According to r2SCAN+U, FrMnHP3O10 (C2) has a principal EFG component Vzz at the Fr site of 16.4 ×10²¹ V/m², a Fr quadrupolar asymmetry parameter ηQ of 0.33, a principal EFG component Vzz at the Mn site of -5.46 ×10²¹ V/m², a Mn quadrupolar asymmetry parameter ηQ of 0.12, a magnitude of the Mn quadrupole coupling constant of 43.6 MHz and a highest ν_NQR(Mn) of 13.0 MHz. According to r2SCAN, BaAgZn (P63/mmc) has a principal EFG component Vzz at the Zn site of 6.52 ×10²¹ V/m², a Zn quadrupolar asymmetry parameter ηQ of 0.00, a magnitude of the Zn quadrupole coupling constant of 19.2 MHz and a highest ν_NQR(Zn) of 5.77 MHz. According to r2SCAN, TiMn2B2 (I4/mmm) has a principal EFG component Vzz at the Ti site of -3.98 ×10²¹ V/m², a Ti quadrupolar asymmetry parameter ηQ of 0.00, a magnitude of the Ti quadrupole coupling constant of 23.8 MHz, a highest ν_NQR(Ti) of 5.10 MHz, a principal EFG component Vzz at the Mn site of 4.46 ×10²¹ V/m² and a Mn quadrupolar asymmetry parameter ηQ of 0.00. At the r2SCAN level, Ca2AgAu3Sn4 (P-4m2) shows a principal EFG component Vzz at the Ca site of 1.02 ×10²¹ V/m², a Ca quadrupolar asymmetry parameter ηQ of 0.09, a magnitude of the Ca quadrupole coupling constant of 1.01 MHz, a highest ν_NQR(Ca) of 0.215 MHz, a principal EFG component Vzz at the Ag site of -2.23 ×10²¹ V/m² and an Ag quadrupolar asymmetry parameter ηQ of 0.00. At the r2SCAN+rVV10 level, C8H7N3OS (P21/c) shows a principal EFG component Vzz at the O site of -13.4 ×10²¹ V/m², an O quadrupolar asymmetry parameter ηQ of 0.36, a magnitude of the O quadrupole coupling constant of 8.29 MHz, a highest ν_NQR(O) of 2.43 MHz, a principal EFG component Vzz at the S site of 20.7 ×10²¹ V/m² and a S quadrupolar asymmetry parameter ηQ of 0.97. According to r2SCAN, Sr2BiScO6 (R-3) has a principal EFG component Vzz at the O site of 8.53 ×10²¹ V/m², an O quadrupolar asymmetry parameter ηQ of 0.16, a magnitude of the O quadrupole coupling constant of 5.28 MHz and a highest ν_NQR(O) of 1.57 MHz. According to r2SCAN+rVV10, CsAg2YBr6 (R3) has a principal EFG component Vzz at the Cs site of 6.17 ×10²¹ V/m², a Cs quadrupolar asymmetry parameter ηQ of 0.00, a magnitude of the Cs quadrupole coupling constant of 0.512 MHz, a highest ν_NQR(Cs) of 0.110 MHz, a principal EFG component Vzz at the Y site of -0.94 ×10²¹ V/m² and an Y quadrupolar asymmetry parameter ηQ of 0.00. At the r2SCAN+rVV10 level, C16H24MgN2O8 (P-1) shows a principal EFG component Vzz at the N site of -8.54 ×10²¹ V/m², a N quadrupolar asymmetry parameter ηQ of 0.29, a magnitude of the N quadrupole coupling constant of 4.22 MHz, a highest ν_NQR(N) of 3.47 MHz, a principal EFG component Vzz at the Mg site of -0.86 ×10²¹ V/m² and a Mg quadrupolar asymmetry parameter ηQ of 0.47.